Task: estimate the r2SCAN result for Tl2Ti2O7 (P21).
Answer: density 7.83 g/cm³, energy relative to the most stable decomposition products 84 meV atom⁻¹ and cohesive energy 5.13 eV/atom

Task: estimate the r²SCAN+rVV10 result for CsKSb (Pnma).
Answer: density 3.86 g/cm³, energy relative to the most stable decomposition products 20 meV atom⁻¹ and cohesive energy 2.08 eV/atom

Q: What does r2SCAN give for Ta$_{3}$Ni$_{2}$Ge (Fd$\bar{3}$m)?
A: The density is 13.82 g/cm³, the energy relative to the most stable decomposition products is 101 meV atom⁻¹, the cohesive energy is 6.46 eV/atom and the DOS(E$_{F}$) is 0.71 per eV per atom.

Task: estimate the r²SCAN+rVV10 result for MgCdS$_{2}$ (P3m1).
Answer: density 3.52 g/cm³, energy relative to the most stable decomposition products 29 meV atom⁻¹ and cohesive energy 3.53 eV/atom

Q: What does r2SCAN give for LaAg$_{6}$Zn$_{2}$In$_{4}$ (Ibam)?
A: The density is 8.50 g/cm³, the cohesive energy is 2.78 eV/atom and the DOS(E$_{F}$) is 0.39 per eV per atom.

Task: estimate the r²SCAN+U result for Ca2CrRuO6 (P21/c).
Answer: density 4.95 g/cm³ and energy relative to the most stable decomposition products -40 meV atom⁻¹

Task: estimate the r²SCAN+rVV10 result for Na$_{2}$N$_{2}$O$_{3}$ (P$\bar{1}$).
Answer: density 2.51 g/cm³, energy relative to the most stable decomposition products 101 meV atom⁻¹ and cohesive energy 3.79 eV/atom

Task: estimate the r2SCAN result for tetragonal KN$_{3}$.
Answer: density 2.06 g/cm³, energy relative to the most stable decomposition products -30 meV atom⁻¹ and cohesive energy 4.00 eV/atom
Experimentally, it has a density of 2.04 g/cm³ (body-centred tetragonal).